1. Ta2CrIr (P4/mmm), -1.2% biaxial strain in the (001) plane: PET-OMAD-S (machine-learned potential) cell volume per atom 15.0 Å3/atom